Simulation summary

With rVV10, we obtain for triclinic Ta2AgBr12 (space group P-1) an average volume per atom of 29.9 Å³/atom. With GFN1-xTB (tight binding), we obtain for trigonal GaAlP2 (space group P3m1) (applied [1-100]–[0001] shear of +3.6%) an E(ε) − E(0) of 2.755 meV atom⁻¹ and a σ_shear of 1.136 GPa. With MACE-MPA-0 (machine-learned potential), we obtain for orthorhombic Ag2O3 (space group Fdd2) (under biaxial strain of -1% in the (100) plane) (remark: without LO-TO splitting) a maximum zone-center phonon frequency (no LO-TO splitting) of 486 cm⁻¹. Calculations on tetragonal HfZr3Pd2 (space group P4mm) with r2SCAN yield a ρ0 × λ (∥ c) of 15.15 10⁻¹⁶ Ω m². Calculations on tetragonal Pt2CuZn5 (space group I4/mmm) with HSE06 yield a formation enthalpy of -0.43 eV/atom. Calculations on Sn3CuO4 (space group Amm2) with r2SCAN+rVV10 (remark: without LO-TO splitting) yield a maximum zone-center phonon frequency (no LO-TO splitting) of 552 cm⁻¹. Calculations on tetragonal ZrNb2Mo3 (space group P4/mmm) with OFR2 yield a near-Fermi-level density of states (DOS, window half-width ≈ 0.2 eV) of 1.052 states/eV per atom. Calculations on tetragonal CsRbHfBr6 (space group I-4) with LDA (remark: doubtful: it includes the strain energy of another functional's geometry) yield a formation enthalpy of -1.97 eV/atom.